DFT results

| compound | symmetry | system | theory | remark | result |
|---|---|---|---|---|---|
| WHfN2 | P-6m2 | [1-100] axis strained uniaxially by -3% | r²SCAN | - | D(E) averaged from about 0.2 eV below to about 0.2 eV above EF 0.338 states/eV per atom; strain energy 8.418 meV atom⁻¹; σ (uniaxial, tension positive) -7.790 GPa |
| AlGaO3 | R3m | - | PBE | doubtful | D(E) averaged from about 0.2 eV below to about 0.2 eV above EF 0.084 states/eV per atom |